Simulation summary

DFT (PBEsol) predicts that C solute at the 52.2° asymmetric (3 -4 0)/(2 -11 10) boundary, Σ75, in FCC Rh (lowest-energy configuration found, 3.69 solute atoms/nm²) (remark: not checked against measurements) has an average segregation energy per solute atom (reference: most stable site in bulk Rh, negative if bound) of -0.71 eV.